DFT results

Task: estimate the HISS result for a Ga dangling bond (backed by two As and one O) with Si in place of the Ga near the interface of Al2O3 on Ga-terminated GaAs(001) (depth 0.5 Å in GaAs from interface 2, between its lower cation-terminated (001) face and Al$_{2}$O$_{3}$) (remark: one site in one model; a hybrid's energy for a metal is a doubtful reference; not checked against measurements).
Answer: passivation reaction energy (negative if exothermic) exchanging atoms with Si and α-Ga (Fermi level at mid-gap of GaAs) 0.36 eV

Q: What does rev-vdW-DF2 give for WO$_{2}$Cl$_{2}$ on the Si-terminated (112) surface of tetragonal WSi$_{2}$ bearing 4.0 N(CH$_{3}$)$_{2}$ species per nm² (A = 1.24 nm²) (remark: the surface itself rearranges; the layer rearranges into a higher form than its reference, and a lower one may exist)?
A: The q$_{Bader}$(ads) is -2.00 e, the ΔΦ$_{ads}$ is 0.26 eV and the highest harmonic vibrational frequency of the adsorbate is 634 1/cm.

Q: What does PBEsol ΔSCF on r2SCAN+rVV10 geometries give for an N atom (in CH5GaN; bonded to 2 H and Ga; accepting 2 H bonds from N) of the adsorbed product of the step N-GaMe2* + NH3 → N-GaMe(NH2)* + CH4 (earlier: GaMe3 binds at N-H and loses Me as CH4) on NH$_{2}$/H-terminated GaN(10-10) (one NH$_{2}$ on each top-layer Ga, one H on each top-layer N) (surface concentration Γ = 1.01 nm⁻²) (remark: not checked against measurements; the product may have lower forms)?
A: The nitrogen 1s core-electron binding energy shift (ΔCEBE) from N bonded to 3 H in gaseous NH$_{3}$ is -3.45 eV.

Q: What does PBEsol give for polar orthorhombic (Pca21) Hf$_{0.5}$Zr$_{0.5}$O$_{2}$ with C on 1.56% of the anion sites and compensating vacancies on 1.56% of the O sites (fully relaxed, one Hf$_{16}$Zr$_{16}$CO$_{62}$ special quasirandom structure (SQS), single-domain, x_1 along the long axis and x_3 along P, with P referenced to fluorite) (remark: not checked against measurements)?
A: The piezoelectric stress constant e33 is -1.06 C m⁻², the piezoelectric stress constant e31 is -1.25 C m⁻², the piezoelectric stress constant e32 is -1.30 C m⁻², the piezoelectric stress constant e15 is -0.15 C m⁻² and the piezoelectric stress constant e24 is 0.86 C m⁻².

Task: estimate the r2SCAN result for a Ga atom (bonded to 4 O; 3.96 Å from the defect) at interstitial H (charge +1; as a hydroxyl; nearest metals In at 2.4 Å, In at 2.6 Å, In at 2.6 Å, In at 2.8 Å and In at 2.9 Å) in amorphous oxide of In and Ga in the atomic ratio 3:1 (remark: such values missed their lab check; a learned potential made the glass).
Answer: ⁷¹Ga quadrupolar coupling constant C_Q -22.4 MHz and quadrupole asymmetry parameter η 0.80

Task: estimate the r2SCAN+rVV10 result for one Kr atom in MgSiO$_{3}$ in non-crystalline form (guest stationary in the most stable position of one cell, its centre 2.3 Å from the nearest atom of the empty glass, nearest guest–host pair Kr–O at 2.71 Å) (remark: a learned potential made the glass).
Answer: atoms-in-molecules (AIM) charge on krypton -0.01 e, largest atomic displacement u$_{max}$ (glass atoms only) 0.53 angstrom and glass strain energy 0.54 eV

Q: What does r2SCAN with a full core hole give for the O atom (of those within 4 Å) whose 1s level changes most at an O vacancy (charge 0) in amorphous In-Ga-Zn-O (In:Ga:Zn = 1:3:2) (remark: such values missed their lab check; a learned potential made the glass; some sites include a lasting rearrangement of the glass)?
A: The mean change in the oxygen K-edge X-ray absorption onset energy of the same atom on introducing the defect (32 sites) is -0.19 eV, the change in onset energy of an atom's O K-edge absorption on introducing the defect, lowest of 32 sites is -0.74 eV, the O K-edge absorption onset shift relative to the same atom without the defect, maximum over 32 sites is 0.40 eV, the variability (1 SD) of the O K-edge absorption threshold shift across 32 sites is 0.34 eV, the O K-edge onset shift relative to the same atom without the defect, averaged over the 10 sites bonded to 2 Ga and 1 Zn is -0.10 eV and the O K-edge onset shift relative to the same atom without the defect, averaged over the 5 sites bonded to 1 Ga and 3 Zn is -0.07 eV.

Q: What does harmonic transition-state theory on r2SCAN+rVV10//rev-vdW-DF2 give for the reaction Cu(iPr-amd)* → Cu* + iPr-amd* on Al/Cu-terminated θ-CuAl2(101) (iPr-amd: N,N'-diisopropylacetamidinate) (remark: the same calculation in rev-vdW-DF2 missed its lab check on barriers; the saddle has no imaginary mode on a rigid slab)?
A: The log10 of the forward rate coefficient in s⁻¹ at 200 °C is 6.4, the log10 of the forward rate coefficient in s⁻¹ at 300 °C is 7.5, the log10 of the forward rate coefficient in s⁻¹ at 400 °C is 8.3, the log10 of the backward rate constant in site⁻¹ s⁻¹ at 300 °C and unit coverages is 7.1 and the log10 of the reactive uptake coefficient per gas-surface collision at T = 300 °C is 0.0.

Q: What does transition-state theory on r2SCAN+rVV10 give for one N2 molecule in As$_{2}$Se$_{3}$ in non-crystalline form (in the limiting constriction of one cell, whose centre lies 2.19 Å from the nearest atom of the undistorted network, shortest contact 2.99 Å for N···As) (remark: not checked against measurements; a learned potential made the glass; what the saddle joins is unconfirmed; the barrier is only a lower bound for its path; uncertain by an order of magnitude or more; a real film may be far more permeable)?
A: The log₁₀ gas permeability in mol·m/(m²·s·Pa), that cell, dilute limit, 25 °C is -31.4, the log₁₀ gas permeability in mol·m/(m²·s·Pa), that cell, dilute limit, 200 °C is -25.2 and the log₁₀ gas permeability in mol·m/(m²·s·Pa), that cell, dilute limit, 400 °C is -21.9.

Q: What does r2SCAN+rVV10 give for a loss peak (mostly the antisymmetric deformation of CH3 bonded to Si) in the infrared difference spectrum (after less before, reacting groups only, field normal to the surface, 20 cm-1 line width) of the step O-SiMe3* + InMe3 → O-InMe2* + SiMe4 (earlier: SiMe3(NMe2) binds at O-H and loses NMe2 as HNMe2) on α-cristobalite SiO$_{2}$(101) surface with 4.9 single silanol groups per nm² (simulation cell of 1.6 nm²) (remark: not checked against measurements; the product may have lower forms)?
A: The equivalent single-line IR intensity of the bleach (peak-height basis, per cell) is 6.6 km/mol.

Q: What does ωB97X-D3(BJ) give for the protonolysis reaction W(CH$_{3}$O)$_{2}$Br$_{3}$(g) + CH$_{3}$OH(g) → W(CH$_{3}$O)$_{3}$Br$_{2}$(g) + HBr(g)?
A: The ΔS‡(298 K, 1 bar) relative to separated reactants on the doublet surface is -171.8 J/(mol K) and the zero-point energy correction to the activation enthalpy from separated reactants (doublet pathway) is -6.6 kJ/mol.

Task: estimate the HSE06 on r2SCAN geometries result for a Ga atom (with a share of the trapped electrons; neighbours O at 1.86, 1.92 and 1.96 Å; nearest metal Ga at 2.48 Å; 1.73 Å from the defect) at an O vacancy (charge 0; the missing O was bonded to 3 Ga; nearest metals Ga at 1.4 Å, Ga at 1.7 Å, Ga at 2.4 Å, Zn at 3.4 Å and Zn at 3.7 Å) in amorphous oxide of Ga and Zn in the atomic ratio 1:2 (remark: such values missed their lab check; a learned potential made the glass; includes a lasting rearrangement of the glass; the sign means little, as η is near 1).
Answer: ⁷¹Ga quadrupolar coupling constant C_Q 23.2 MHz and quadrupole asymmetry parameter η 0.95

Q: What does ωB97X-D3(BJ) give for the protonolysis reaction Ta(CH$_{3}$O)$_{5}$(g) + HCl(g) → Ta(CH$_{3}$O)$_{4}$Cl(g) + CH$_{3}$OH(g)?
A: The S(products) − S(reactants) at 298 K and 1 bar is 10.1 J/(mol K) and the zero-point vibrational energy contribution to the heat of reaction is 12.0 kJ/mol.

Task: estimate the HSE06//r2SCAN+rVV10 result for the reaction HBr(g) → HBr(surface, split or whole) on initially bare rutile SnO2(110), after adsorbing 1.6 HBr per nm² (1.29 nm² cell) (remark: not checked against measurements; sensitive to the slab's thickness).
Answer: average reaction energy from zero to this coverage -2.32 eV and mean differential reaction energy over the coverage step from 0.8 per nm² to this coverage -2.37 eV

Q: What does ωB97M-V/SMD//B3LYP-D4 give for H$_{3}$O⁺-assisted hydrolysis of MoO$_{2}$(OH)–OMoO$_{2}$OH (a cluster mimicking MoO$_{3}$) at the Mo–O bond in water (4 additional explicit water molecules, 1 M etchant, hydrolysis) (remark: this method missed its lab check; the metal has fewer neighbors than in many solids, so may react far more easily than its film; the metal may hold too few waters; ωB97M-V's barriers on metals are below measured ones; forms with a further bridge, which can be much lower, were left out)?
A: The ΔG‡ at 25 °C (maximum rise in G from the reactants or any prior minimum) is 42.8 kJ/mol and the log10(k$_{Eyring}$/s⁻¹) per bond at 25 °C with 1 mol/L etchant is 5.3.

Task: estimate the ωB97X-D3(BJ) result for the silylation reaction SiHCl$_{3}$ + Ir(acac)(cod) → Hacac + Ir(SiCl$_{3}$)(cod) in the gas phase (Hacac: acetylacetone (enol), acac: acetylacetonate, cod: 1,5-cyclooctadiene) (remark: an atom bridges the metal and another atom in the product).
Answer: Ir-Si bond length in the first product (bond formed by the reaction) 2.28 angstrom, Mayer bond order (MBO) of the newly formed Ir–Si bond in the first product 0.94 and Hirshfeld stockholder charge on the first product's iridium atom 0.01 e